Compound, System, Method, Remark, Result
Pca2_1 ZrO₂ (011) slab in vacuum (8 cation layers), "polar axis c, with 1 HF taken up on each face per 38 Å² cell", r2SCAN+rVV10, not checked against measurements; includes the effect of the field from its faces' net charge; it may have no barrier to the lower form; only metastable, "surface excess energy per unit area relative to the parent crystal and gaseous HF at 0 K, averaged over both sides 0.853 J m-2; energy with respect to the bulk monoclinic (P21/c) phase and isolated HF at 0 K 286.4 meV per cation; E − E_min (E_min: lowest energy found for this film) 40 meV per cation"
Pca2_1 Hf₀.₅Zr₀.₅O₂ (111) slab in vacuum (8 cation layers), "polar axis c, Hf and Zr in alternate planes, with 4 × (O replaced by 2 F) on each face per 45 Å² cell", r2SCAN+rVV10, not checked against measurements; includes the effect of the field from its faces' net charge, "area-normalized excess energy ΔE/2A (average of both faces, relative to the crystal and free HF and H₂O at 0 K) -0.765 J m-2; E_rel w.r.t. bulk monoclinic P21/c, HF(g) and H₂O(g) at 0 K -96.7 meV per cation; reaction energy relative to the bare film per O replaced by 2 F, consuming HF and releasing H₂O (negative if favorable) -1.786 eV"
freestanding (111)-oriented film of R3-phase HfO₂ (5 cation layers thick), "indexed on a 5.1 × 5.1 × 5.1 Å cell, at -1.5% biaxial strain, bare, faces named by its polarization as cut", LDA on r2SCAN+rVV10 geometries, "not checked against measurements; the film left that phase as it relaxed, and what it became depends on the search", "(E_slab − N·E_bulk)/(2A), with E_bulk at the same strain as the slab 1.068 J m-2; energy above the unstrained bulk P21/c phase 464.2 meV per cation; vacuum level offset ΔE_vac (positive polar face minus negative polar face) 0.00 eV"